DFT results

| Compound | System | Method | Remark | Energy of the proposed path's top less that on the clean surface, both relative to the gas [eV] |
|---|---|---|---|---|
| the reaction RuO4* → RuO3* + O* on Ru(0001) precovered with 5.9 O per nm² | 1.02 nm² cell | r²SCAN+rVV10//rev-vdW-DF2 | the same calculation in rev-vdW-DF2 missed its lab check on clean surfaces' barriers; no saddle was found on the path; the clean surface's value is doubtful | 1.22 |
| reaction AlH3(N(CH3)3)* → AlH3* + N(CH3)3* on Al-terminated θ-CuAl2(001) precovered with 1.1 dmap per nm² | 1.83 nm² cell, dmap: 1-dimethylamino-2-propoxide | optB88-vdW//rev-vdW-DF2 | the same calculation in rev-vdW-DF2 missed its lab check on clean surfaces' barriers; the surface itself rearranges; no saddle was found on the path; the clean surface's cell may differ in width | -0.14 |
| bond-breaking step SiH₄* → SiH₃* + hydrogen adatom on molybdenum (110) with a preadsorbed (CH₃)₃CN density of 1.7 nm⁻² | 1.75 nm² cell | RPBE//rev-vdW-DF2 | no saddle was found on the path; the clean surface's value is doubtful; the clean surface's cell may differ in width; the top lies below the separated reactants or products | -0.07 |
| reaction O2* → 2 O* on Al-terminated RuAl(100) precovered with 16.7 O per nm² | 1.07 nm² cell | RPBE//rev-vdW-DF2 | the layer has a lower arrangement that the search missed; the barrier may be too high, as the path starts above the reactants' lowest state; the surface itself rearranges; counts from the reactant's rearranged layer; the top may be too high, as its layer is in a higher form than the reactant's; no saddle was found on the path; the clean surface's value is doubtful | 1.67 |
| surface reaction BH₃_ads → BH₂_ads + H_ads on Ir(111) with 7.8 × 10¹⁴ cm⁻² of preadsorbed F | 1.03 nm² cell | rev-vdW-DF2 | this method missed its lab check on clean surfaces' barriers; no saddle was found on the path; the clean surface's value is doubtful | 0.17 |